DFT results

1. 3C-SiC (F-43m), Ni on Si's site, net spin 0 μB at charge +2 and 1 μB at charge +1: r2SCAN (remark: such values missed their lab check) emission width at 0 K (electron capture at charge +2) 0.28 eV